At the GGA-PBEsol level, the O_N defect (site 2 of 8) in HfW3Mo4N8 in Pm (1-in-16 replacement) shows a substitution energy E_sub of -1.24 eV.

At the r2SCAN+D4 level, In3GaAl2Sb6 in P2 shows a calculated largest E_g near the Fermi energy of 0.686 eV and a calculated energy of the lowest unoccupied state relative to the highest occupied state of 0.686 eV.

According to r2SCAN0, MgSe in Pmmn has a calculated largest E_g near the Fermi energy of 4.606 eV and a calculated energy of the lowest unoccupied state relative to the highest occupied state of 4.606 eV. As measured, MgSe (zinc blende, F-43m) has a band gap of 4.05 eV (300 K).

At the BEEF-vdW level, a neutral Zr vacancy in ZrRuAl in P31m (27-atom cell, from the pure elements) (remark: doubtful: it includes the strain energy of another functional's geometry) shows an energy of formation of 3.41 eV.

According to GGA-PBEsol, Ca2Au2Al in C2/c has a DOS near E_F (about ±0.2 eV) of 0.582 states/eV per atom.

At the GGA-PBEsol level, the Ga_In defect in La3Ir8In in R3m (1-in-4 replacement) shows a DOS near E_F (about ±0.4 eV) of 0.881 states/eV per atom.

According to HSE, the Vac_Zr⁰ defect in Zr3Co2Cu3 in P31m (24-site supercell) has a DOS near E_F (about ±0.4 eV) of 0.557 states/eV per atom.

At the r²SCAN level, the (110) surface of TaVW4 in P4/mmm (4.4 Å film) shows an electron work function of 4.71 eV.